Computed values

* Cl substituting for Si at the (110) twin boundary in MnP-type NiSi, one solute atom per 0.68 nm²: r²SCAN (remark: not checked against measurements) solute segregation energy to the energetically preferred site from a substitutional site in bulk NiSi (negative if bound) -0.49 eV